DFT results

tetragonal MgZn$_{2}$S$_{3}$ (I$\bar{4}$m2) by vdW-DF-cx -> volume 21 A^3/atom
orthorhombic Sr$_{2}$ZnO$_{3}$ (Immm) by BEEF-vdW -> ΔH$_{f}$ -2.3 eV atom⁻¹
monoclinic CuCdGaS$_{3}$ (Cm), -1.5% biaxial strain in the (001) plane by DFT-r2SCAN -> volume 20 A^3/atom
orthorhombic In$_{3}$GaAl$_{2}$P$_{6}$ (Pmm2) by DFT-r2SCAN -> hole conductivity effective mass (directional harmonic mean) 0.257 m_e, VRH shear modulus G 42.67 GPa, VRH-averaged elastic modulus E 108.4 GPa, VRH Poisson's ratio 0.270, Vickers hardness (empirical model) 6.444 GPa
orthorhombic LuSc$_{2}$InGaN$_{5}$ (Imm2) by DFT (LDA) (remark: doubtful: it includes the strain energy of another functional's geometry) -> mixing enthalpy with respect to Imm2 Sc$_{3}$InGaN$_{5}$ and Imm2 Lu$_{3}$InGaN$_{5}$ 15.44 meV per atom
rhombohedral CsRbPtH$_{2}$ (R3m) by SevenNet-l3i5 (machine-learned potential) (remark: doubtful: it relaxed to a cell whose proportions differ from the given one's by over 8%; without LO-TO splitting) -> highest optical phonon frequency at Γ 2604 cm-1
CsAcTeSe (R3m), +1% uniaxial strain along [11-20] by DFT-PBEsol -> minimum optical phonon frequency ω$_{min}$ at the Γ point (imaginary modes negative) 46.46 cm-1, ⟨ε$_{∞}$⟩ 5.529, mean long-wavelength refractive index 2.351
hexagonal BaO (P6$_{3}$mc) by rigid-ion Morse (force field) (remark: doubtful: it relaxed to a cell whose proportions differ from the given one's by over 8%) -> volume 25 A^3/atom